DFT results

Calculations on V_O near the a-HfO2/a-In2O3 interface (site in the amorphous In2O3 film, 0.6 Å off interface 1, bonds to 1 hafnium and 2 indium) with TASK (remark: one site in one model; shallow levels aren't counted; a lower state of another sort isn't counted; a lower structure may be missing) yield a stable charge state at the VBM of amorphous In2O3 of 2 e and a stable defect charge for the Fermi level at the bottom of the conduction band of amorphous In2O3 of 0.00 e.
With ωB97M-V//r2SCAN+rVV10, we obtain for acetic acid adsorbed on fluorinated bixbyite Y2O3(111), with 9.3 F per nm² (coverage 0.52 per nm², reacted: split into C2H3O2 (on Y) and H (on O), 1 O-H bond opened) (remark: not checked against measurements; one of several forms of this termination; other products may be lower) a reactive adsorption energy from the gas (negative if exothermic) of -1.76 eV.
With r2SCAN molecular dynamics, we obtain for the recoil ejection of AlF from the surface of AlN(0001), with NH2 on three in four of the top Al atoms and NH3 on the rest, then modified (NH2 replaced by F: 1.0 per nm²) (single-trajectory MD, 15.69 eV recoil of the whole AlF group along the outward surface normal, 3 Al-N bonds to the surface, Al 2.52 Å below the highest atom, 1.00 nm² cell, 0 K, departing fragment including ligands taken along by the kicked atoms and excluding any that broke off) (remark: may be off, as the trajectory didn't conserve energy well) a Δz(t = 6.7 fs) of the outgoing fragment of 0.53 Å, a Δz(t = 13.72 fs) of the outgoing fragment of 1.04 Å, a Δz(t = 21.63 fs) of the outgoing fragment of 1.51 Å, a Δz(t = 33.61 fs) of the outgoing fragment of 2.05 Å, a Δz(t = 48.61 fs) of the outgoing fragment of 2.54 Å and a Δz(t = 66.61 fs) of the outgoing fragment of 3.02 Å.
Calculations on the reaction O-H* + SiH3(NiPr2) → O-SiH3* + HNiPr2 (first ligand exchange) on hydroxylated rutile SnO2(110) with 4.7 terminal OH and 4.7 bridging OH per nm² (periodic surface cell, 1.29 nm²) with transition-state theory on r2SCAN+rVV10 (remark: this method missed its lab check on barriers; a higher saddle may lie on the way; a lower path may exist; other bonds change too; sensitive to the slab's thickness) yield a log10[k(100 °C)/s⁻¹], starting from the adsorbed state of 11.1, a log10[k(200 °C)/s⁻¹], starting from the adsorbed state of 11.4, a log10[k(300 °C)/s⁻¹], starting from the adsorbed state of 11.5 and a log10[k(400 °C)/s⁻¹], starting from the adsorbed state of 11.7.
Calculations on Ir_V in V2N (P-31m) with optB86b-vdW on r2SCAN geometries (remark: not checked against measurements) yield a solution energy of Ir relative to bulk Ir and bulk V of 2.68 eV.
With HSE06 on r2SCAN geometries, we obtain for a Ga atom (neighbours O at 1.83, 1.86 and 1.88 Å; H at 1.56 Å; nearest metal Ga at 3.19 Å; 1.56 Å from the defect) at an O vacancy holding one H (charge +1; as H on metal; the missing O was bonded to 3 Ga; nearest metals Ga at 1.7 Å, Ga at 2.3 Å, Ga at 2.5 Å, Ga at 2.9 Å and Ga at 3.3 Å) in non-crystalline Ga-Zn oxide of metal composition Ga:Zn = 5:1 (remark: such values missed their lab check; a learned potential made the glass) a C_Q(⁷¹Ga) of -18.1 MHz and an electric-field-gradient (EFG) asymmetry η of 0.36.
With optB88-vdW//rev-vdW-DF2, we obtain for HCOOH* dissociation into HCO* and OH* on Ir(100) (remark: the same calculation in rev-vdW-DF2 missed its lab check) an activation barrier relative to the adsorbed reactant of 0.23 eV and an energy of the activated complex relative to the reactant in the gas phase of -0.64 eV.
With DFT-PBEsol, we obtain for the band of the bend of OH bonded to two Hf (the 2nd highest in wavenumber of 3 such; 3 modes per cell) at the reacting site before the step O-H* + MoO2Cl2 → O-MoO2Cl* + HCl on hydroxylated monoclinic HfO2(001) slab carrying 7.6 bridging OH groups per square nanometer (supercell cross-section 1.1 nm²) (remark: such values missed their lab check in r2SCAN+rVV10) a harmonic freq. (intensity-weighted avg.) of 663 cm⁻¹.